DFT results

| compound | space group | system | theory | remark | result |
|---|---|---|---|---|---|
| ordered Ta0.5Nb0.5S2 | P-6m2, no. 187 | +0.8% biaxial strain parallel to (0001) | rev-vdW-DF2 | - | electronic density of states near the Fermi level (within about 0.2 eV) 0.839 states/eV per atom; E_strain 2.186 meV atom⁻¹; average in-plane stress (tensile positive) 2.095 GPa |
| SbVSe4 | - | isolated sheet, uniaxial strain of +1.6% in the sheet plane, transverse to the shortest primitive vector | MACE-MPA-0 (machine-learned potential) | - | E_strain 1.379 meV atom⁻¹; uniaxial stress as force per unit width (positive for tension) 0.673 N/m |
| Ti2TaAl3 | P4/mmm, no. 123 | - | GGA-PBE | doubtful: it includes the strain energy of another functional's geometry | formation energy per atom -0.3 eV per atom |
| SnMgSSe | Pmm2 | on the lattice of PbMgSSe | r²SCAN | doubtful | hole eff. mass (directional harmonic avg.) 0.503 mₑ |
| Nb5C2N3 | R-3m, no. 166 | +1% biaxial strain parallel to (10-10) | GGA-PBE | - | E_strain 3.584 meV atom⁻¹; average in-plane stress (tensile positive) 5.163 GPa |
| B2CSe | P3m1, no. 156 | - | rev-vdW-DF2 | - | crystallographic density Dx 4.268 g/cm^3; average nearest-neighbor distance ⟨dNN⟩ 1.748 angstrom; lattice parameter a 2.967 angstrom; c-axis lattice parameter 5.745 angstrom; average of the 3 shortest interatomic distances from the Se site 2.014 angstrom |
| Ta2NbPS10 | Pmm2, no. 25 | pressurized to 1 GPa | DFT-LDA | doubtful: the cell's symmetry or starting geometry may have kept it from a lower structure | electronic density of states near the Fermi level (within about 0.4 eV) 0.422 states/eV per atom |
| GeSSe | - | isolated sheet | r²SCAN | - | E_vac − E_VBM 5.9 eV |